1. Ta3Ti3WCo5 (Imm2): mBEEF net magnetic moment 0.52 μB/atom
2. hexagonal CeRhPb (P$\bar{6}$2m): r²SCAN net magnetic moment 0.25 μB/atom
3. monoclinic FeCoNi$_{3}$Pt$_{3}$ (C2/m): GGA-PBEsol net magnetic moment 1.00 μB/atom
4. tetragonal NbRu$_{2}$Fe(110) surface (P4/mmm), 4.4 Å film: GGA-PBEsol net magnetic moment 0.83 μB/atom
5. monoclinic Mn$_{3}$Ga$_{2}$Al$_{2}$(100) surface (C2/m), 12.1 Å film: N12 net magnetic moment 1.03 μB/atom
6. Fe3Pt2Pd, (101) film, about 10 Å thick ({301} on the underlying tetragonal axes), with Ag for the outermost Pt: GGA-PBEsol net magnetic moment 1.61 μB/atom
7. tetragonal MnAlSi(110) surface (I4mm), 8.5 Å film: r²SCAN net magnetic moment 0.33 μB/atom
8. Pd7Ni5, (100) film, about 11 Å thick, with Co for the outermost Ni: GGA-PBEsol net magnetic moment 0.60 μB/atom
9. monoclinic Cu$_{2}$MoO$_{5}$ (C2/m): r²SCAN (remark: doubtful) net magnetic moment 0.25 μB/atom
10. trigonal Co$_{3}$Si$_{2}$(10$\bar{1}$1) surface (P$\bar{3}$m1), 8.0 Å film: GGA-PBEsol net magnetic moment 0.20 μB/atom
11. FeCo4Al5 (P4/mmm): GGA-PBEsol net magnetic moment 0.03 μB/atom
12. trigonal FeCo$_{5}$Pd$_{2}$(11$\bar{2}$0) surface (P3m1), 5.1 Å film: GGA-PBEsol net magnetic moment 1.52 μB/atom
13. Co4NiAl3 (Cmmm): SOGGA11 net magnetic moment 0.19 μB/atom
14. ZnVO3 (Cmcm), (010) surface, 20.3 Å film: HSEsol net magnetic moment 0.20 μB/atom
15. tetragonal MnPd$_{4}$(110) surface (I4/m), 4.3 Å film: r²SCAN (remark: not the ground state) net magnetic moment 1.05 μB/atom
16. HfZrCSi, (110) film, about 12 Å thick (on the ordered crystal's own axes), with Ti for the outermost Si: GGA-PBEsol net magnetic moment 0.15 μB/atom
17. FeCo2Ni (P4mm), (110) surface, 3.5 Å film: GGA-PBEsol net magnetic moment 1.81 μB/atom
18. orthorhombic Pt$_{3}$Ni$_{4}$ (Immm): WC net magnetic moment 0.53 μB/atom
19. MnIrCl6 (C2), sheet, 2 layers: HLE17 net magnetic moment 0.50 μB/atom
20. NiCu (R-3m): HSE net magnetic moment 0.40 μB/atom
21. monoclinic HfTi$_{2}$CrC$_{4}$(010) surface (C2/m), 7.7 Å film: DFT-LDA net magnetic moment 0.07 μB/atom
22. monoclinic Co$_{5}$Pt$_{2}$ (C2/m): r²SCAN net magnetic moment 1.47 μB/atom
23. Ti3Mn4Cr (Im-3m): mTASK (remark: doubtful) net magnetic moment 1.29 μB/atom
24. Pt8CoAuZn6 (Cmmm): OFR2 net magnetic moment 0.14 μB/atom
25. hexagonal CrIr$_{3}$(0001) surface (P6$_{3}$/mmc), 4.3 Å film: r²SCAN net magnetic moment 0.54 μB/atom
26. tetragonal Tl$_{2}$MnSnTe$_{4}$(100) surface (I$\bar{4}$2m), 12.6 Å film: HSE (remark: not the ground state) net magnetic moment 0.62 μB/atom
27. monoclinic CuHgO$_{2}$(010) surface (C2/m), 9.0 Å film: GGA-PBEsol net magnetic moment 0.08 μB/atom
28. rhombohedral MgCoO$_{3}$ (R$\bar{3}$): HSE net magnetic moment 0.20 μB/atom
29. Fe7Ni3 (C2/m), (100) surface, 12.6 Å film: HSE net magnetic moment 2.31 μB/atom
30. TaFeB (P-62m), (10-10) surface, 5.1 Å film: GGA-PBEsol net magnetic moment 0.23 μB/atom
31. trigonal SrFeO$_{6}$I (P312): HISS (remark: not the ground state) net magnetic moment 0.56 μB/atom
32. trigonal Li$_{3}$NdBi$_{2}$ (P$\bar{3}$m1): r²SCAN net magnetic moment 0.56 μB/atom